| Compound | Symmetry | System | Functional | Remark | Result |
|---|---|---|---|---|---|
| the reaction SiHF* → SiH* + F* on Ni/Si-terminated NiSi(111) | - | - | harmonic transition-state theory on rev-vdW-DF2 | this method missed its lab check on barriers; the surface itself rearranges | base-10 logarithm of the forward reaction rate constant in s⁻¹ at 200 °C 8.5; base-10 logarithm of the forward reaction rate constant in s⁻¹ at 300 °C 9.1; base-10 logarithm of the forward reaction rate constant in s⁻¹ at 400 °C 9.6; log10 of the reverse rate coefficient in s⁻¹ per surface site at 300 °C, for unit coverages of the reacting species 1.6 |
| Ni + Ni system (two neutral atoms in free space) | - | zero of energy at infinitely separated atoms, lowest electronic state obtained | scalar-relativistic MP2 | not checked against measurements | interatomic potential at 0.25 Å 8307.1 eV; interatomic potential at 0.3 Å 5374.3 eV; interatomic potential at 0.35 Å 3672.8 eV; interatomic potential at 0.4 Å 2527.1 eV; interatomic potential at 0.45 Å 1724.0 eV; interatomic potential at 0.5 Å 1201.7 eV |
| CdTe | F-43m | (111) surface, 18.9 Å slab, with a stepped cut in a cell of 9.27 × 9.27 Å at 60°, on one of the slab's two faces, for the Cd atom 2.11 Å below the outermost atom | DFT-r2SCAN | may depend on the slab's thickness | Bader charge 0.58 e; d$_{min}$(Cd-Te) 2.787 angstrom |
| gaseous CH2C≡CH⁻ | - | singlet, anion of: propargyl radical | ωB97X-D3(BJ) | - | zero-point vibrational energy (ZPVE) 1.113 eV; lowest harmonic vibrational frequency 386 cm^-1; max. harmonic vib. freq. 3181 cm^-1 |
| amorphous SiOCN containing 11 atomic percent hydrogen (modeled as Si$_{40}$O$_{40}$N$_{18}$C$_{10}$H$_{14}$) | - | one Cl2 molecule | transition-state theory on r2SCAN on r2SCAN+rVV10 geometries | not checked against measurements; the glass is a bond-switching model; for the intact gas, which may also react with the glass; may be too low, as a cell with no path isn't counted; uncertain by an order of magnitude or more; a real film may be far more permeable | log10 P (P in mol m⁻¹ s⁻¹ Pa⁻¹, dilute gas, 200 °C, median of 2 cells) -25.8; log10 P (P in mol m⁻¹ s⁻¹ Pa⁻¹, dilute gas, 400 °C, median of 2 cells) -22.9 |
| [Sn(C$_2$H$_4$NO$_2$)(H$_2$O)$_2$]+ in water | - | seesaw, singlet, ligand bound by 1 amine N and 1 carboxyl O; ligand, in any protonation state: glycinate | ωB97M-V/SMD//B3LYP-D4 with 12 explicit outer waters | - | net intrinsic atomic orbital charge of the outer-sphere water molecules 0.24 e |
| w-AlN with 12.5% Zr and 4.17% compensating vacancies on the cation sublattice | - | zero stress, one Al$_{40}$Zr$_6$N$_{48}$ special quasirandom structure (SQS) | r2SCAN+rVV10 | - | average Z*$_{Born}$(Al) for directions perpendicular to c 2.60 e; mean Z*$_{zz}$ of Al (z ∥ c) 2.76 e; average Z*$_{Born}$(Zr) for directions perpendicular to c 3.82 e; mean Z*$_{zz}$ of Zr (z ∥ c) 4.23 e; average Z*$_{Born}$(N) for directions perpendicular to c -2.65 e; mean Z*$_{zz}$ of N (z ∥ c) -2.83 e |
| oxygen-vacancy–fluorine complex near the amorphous SiO$_2$/amorphous InGaZnO$_4$ interface (model no. 2) | - | depth in a-InGaZnO$_4$ = 0.5 Å, relative to interface 1 | DFT-r2SCAN | one site in one model; shallow levels aren't counted | most stable charge state over the full E$_F$ range of the a-InGaZnO$_4$ bandgap 1 e |
| a-HfO$_2$ (6.7 OH/nm²) | - | reaction O-H* + HfCp2Cl2 → O-Hf(C5H5)2Cl* + HCl (HfCp2Cl2 = dichlorobis(cyclopentadienyl)hafnium) at a full inhibitor layer of acetic acid (bound by AcOH + OH* → C2H3O2* + H2O; 6.7 per nm²), less one molecule per cell,, A = 1.19 nm², P = 10 Pa | transition-state theory on HSE06-D3(BJ)//r2SCAN+rVV10 | not checked against measurements; a lower path may exist; a surface atom is drawn up, over an unknown barrier; an unconfirmed saddle; one patch of a glass that a learned potential made; with estimated vibrations | common logarithm of the net per-site reaction rate in s⁻¹ at 150 °C, competition from other reactions ignored -17.2; common logarithm of the net per-site reaction rate in s⁻¹ at 250 °C, competition from other reactions ignored -14.0; common logarithm of the net per-site reaction rate in s⁻¹ at 350 °C, competition from other reactions ignored -11.8 |
| otherwise Cl-covered Ge(001)-2×1 | - | reaction SiH2Cl2(g) → SiH2Cl* + Cl* (dissociative adsorption) at the two atoms of one dimer (bare Ge and bare Ge), 2.56 nm² cell | r2SCAN+rVV10 | - | ZPE shift of the forward reaction barrier, from the adsorbed state -0.02 eV; ΔZPE of the transition state relative to the separated reactants 0.00 eV; change in zero-point energy on adsorption, before reaction 0.02 eV; zero-point vibrational contribution to the energy of reaction, with the separated reactants as the zero of energy and the product as the final state 0.02 eV |
| (CH$_3$)$_3$CNH surface species on a Mo$_5$Si$_3$(110) slab with silicon termination | - | - | r2SCAN+rVV10//rev-vdW-DF2 | the same calculation in rev-vdW-DF2 missed its lab check | formation energy relative to CH$_4$(g), NH$_3$(g) and H$_2$(g) 1.52 eV |
| SiMe4 adsorbed on Si(111), with one CH3 on each top Si atom | - | coverage 0.87 per nm², intact | HSE06-D3//r2SCAN+rVV10 | not checked against measurements | E$_{slab}$+ads − E$_{slab}$ − E$_{ads}$,free -0.32 eV |
| Ce-doped monoclinic Hf$_{0.5}$Zr$_{0.5}$O$_2$ (P21/c) with 6.25% of cation sites substituted | - | polar-phase (111) in-plane lattice, ε$_∥$ = +2%, this phase in its lowest-energy epitaxial orientation, single quasirandom Hf$_{15}$Zr$_{15}$Ce$_2$O$_{64}$ supercell | DFT-r2SCAN | not checked against measurements | average clamped static dielectric constant 21.3; out-of-plane static permittivity at fixed strain, long axis about 55° and twofold axis about 55° from the film normal, with the normal inside the obtuse monoclinic angle 22.1; average high-frequency dielectric constant ε$_∞$ 4.98; lowest principal clamped static permittivity ε^S 18.0; second-largest principal static permittivity at constant strain 22.4; ε$_{max}$^S (static, largest principal value) 23.4 |
| amorphous InGaZnO4 with 6.9 OH per nm² | - | reaction Ru(EtCp)2 → Ru(EtCp)* + EtCp* (Ru(EtCp)2 = bis(ethylcyclopentadienyl)ruthenium), 1.16 nm² cell, gas at 10 Pa | transition-state theory on rev-vdW-DF2//r2SCAN+rVV10 | this method missed its lab check on sticking probabilities; crowded by its periodic images; one patch of a glass that a learned potential made; the saddle covers only part of the step; the slab has a lower form; with estimated vibrations | base-10 logarithm of the unimolecular rate constant from the adsorbed state in s⁻¹ at 250 °C -9.6 |
| interstitial H near the interface of amorphous Al2O3 on amorphous InGa3Zn2O8 | - | 5.5 Å into the amorphous InGa3Zn2O8 from interface 2, bonded to 1 O at charge +1, bonded to 2 Ga at charge -1 | HISS | one site in one model; one charge is only metastable; the glass itself may hold the carrier; the same calculation in HSE06 missed its lab check | +1/-1 trap level above the valence band edge of amorphous InGa$_3$Zn$_2$O$_8$ 4.24 eV |
| GaN(0001) with H$_2$O on one quarter of the topmost Ga atoms and OH on all the others | - | band of the Ga-O stretch of OH2 bonded to Ga (mixed with the torsion of OH bonded to Ga; 3 modes per cell), slab model with a cell area of 1.0 nm² | rev-vdW-DF2 | not checked against measurements; the slab has an unscreened polarization field | infrared band strength per cell for out-of-plane polarisation 13 km/mol |
| Hf$_2$Pd | Fd-3m | structure optimized with r2SCAN | r2SCAN+SOC | it has a gap, or nearly one, in some functional, so may be no metal | ⟨v$_F$⟩ 1.53 ×10⁵ m/s |
| pristine Ru(0001) | - | tricarbonyl(trimethylenemethane)ruthenium adsorbed on a full inhibitor layer of butanethiol (bound by BuSH → C4H9S* + ½ H2; 5.7 per nm²), less one molecule per cell,, 1.57 nm² periodic slab model | rev-vdW-DF2//r2SCAN+rVV10 | not checked against measurements; the adsorbed precursor has a lower state, perhaps behind a barrier | adsorption energy of the intact molecule, negative when bound -0.46 eV |
| gas-phase dissociative ionization e⁻ + Ru(allyl)(cod) → Ru(allyl) + cod⁺ + 2 e⁻ | - | cod: 1,5-cyclooctadiene | PBE0-D3(BJ)//ωB97X-D3(BJ) | not checked against measurements | 0 K thermochemical threshold energy 11.47 eV |
| Ti(NH2)Cl adsorbed on N/Ti-terminated TiN(100) | - | - | rev-vdW-DF2 | - | shortest Ti-N distance (adsorbate Ti, surface N) 1.88 angstrom; minimum Ti(ads)-Ti(surf) bond distance 2.90 angstrom; shortest Cl-Ti distance (adsorbate Cl, surface Ti) 2.69 angstrom; shortest N-Ti distance (adsorbate N, surface Ti) 2.24 angstrom; Ti–Cl bond distance in the adsorbate 2.32 angstrom; Ti–N bond distance in the adsorbate 2.02 angstrom |
| CH$_3$CN* → CH$_3$C* + N* on Ir(111) | - | - | harmonic transition-state theory on optB88-vdW//rev-vdW-DF2 | the same calculation in rev-vdW-DF2 missed its lab check on barriers | base-10 logarithm of the forward reaction rate constant in s⁻¹ at 200 °C 3.5; base-10 logarithm of the forward reaction rate constant in s⁻¹ at 300 °C 5.3; base-10 logarithm of the forward reaction rate constant in s⁻¹ at 400 °C 6.5; log10 of the reverse rate coefficient in s⁻¹ per surface site at 300 °C, for unit coverages of the reacting species -2.2; log10 of the reactive sticking coefficient at 300 °C -1.5 |
| the gas-phase protolysis Pt(acac)2 + HCOOH → Pt(HCOO)(acac) + Hacac | - | Hacac: acetylacetone (enol), acac: acetylacetonate | ωB97X-D3(BJ) | - | singlet TS entropy relative to isolated reactants (T = 298 K, p = 1 bar) -159.7 J/(mol K); zero-point vibrational energy contribution to the enthalpy of activation from separated reactants along the singlet path 0.3 kJ/mol |
| the gas-phase reaction IrI3 → IrI2 + I | - | - | CCSD(T)//PBE0-D3(BJ) | not checked against measurements; the program warned about an electronic state; a ground state's spin is unsure; spin-orbit coupling is treated only roughly | reaction enthalpy at 298 K 115.6 kJ/mol |
| Al$_3$Ta | I4/mmm | Ta_Al-V_Al pair, Strukturbericht D0_22 | PBEsol + transition-state theory with r2SCAN vibrations | the same calculation in r2SCAN missed its lab check on diffusion in compounds | base-10 logarithm of the point-defect diffusivity (cm²/s) at 300 °C for migration within the basal plane -14.7 |